Compound  Space group  Method  Remark  Result
AlCHfNb  P6_3mc, hexagonal  hybrid DFT (HSE06)  doubtful: it includes the strain energy of another functional's geometry  formation energy from the elements -0.74 eV per atom
Al4C2Fe3MnY2  Fmmm, orthorhombic  DFT (r2SCAN)  without LO-TO splitting  maximum zone-center phonon frequency (no LO-TO splitting) 707 1/cm
CuHfPd3Zn  R3m, rhombohedral  DFT (PBEsol)  -  atomic volume 15.3 Å³ per atom
MoZn3  P4/mmm, tetragonal  SevenNet-0 (machine-learned potential)  -  elastic stiffness coefficient c11 108.1 GPa; elastic stiffness coefficient c12 152.6 GPa; elastic stiffness coefficient c13 87.31 GPa; elastic stiffness coefficient c33 143.5 GPa; elastic stiffness coefficient c44 5.37 GPa